r2SCANh predicts that rhombohedral BaCdSnP<sub>2</sub> (space group R-3m, #166) has an energy of formation of -0.7 eV per atom.
PBEsol predicts that W4Al3B4 (space group Immm) has an energy of formation of -0.3 eV per atom.
PBE0 gives monoclinic RbTlEr<sub>4</sub>Ta<sub>2</sub>W<sub>4</sub>O<sub>24</sub> (space group P2<sub>1</sub>, #4) an energy of formation of -2.8 eV per atom.
r2SCAN+rVV10 predicts that cubic NaIrSe<sub>2</sub> (space group Fd-3m, #227) has an energy of formation of -0.7 eV per atom.
r²SCAN predicts that cubic LuPd<sub>3</sub>Se<sub>4</sub> (space group Pm-3n, #223) has an energy of formation of -0.8 eV per atom.
HSE06 gives rhombohedral Mn<sub>6</sub>TeO<sub>12</sub> (space group R-3, #148) an energy of formation of -1.7 eV per atom.
r²SCAN gives LiFeP (space group P4/nmm) an energy of formation of -0.6 eV per atom.
vdW-DF-cx predicts that orthorhombic WTc<sub>2</sub>H (space group Immm, #71) has an energy of formation of 0.1 eV per atom.
r²SCAN predicts that Lu2O3 (space group Pbcn) has an energy of formation of -3.8 eV per atom. When Lu2O3 (Ia-3) is measured, the formation enthalpy is -1878.2 kJ/mol (298.15 K).
r2SCAN+rVV10 predicts that Sr9Y2O12 (space group P-3m1) has an energy of formation of -3.2 eV per atom.
r2SCAN+rVV10 gives orthorhombic YTc<sub>4</sub>Si<sub>2</sub> (space group Cmmm, #65) an energy of formation of -0.6 eV per atom.
r²SCAN predicts that Y2NiB3 (space group Pmmm) has an energy of formation of -0.5 eV per atom.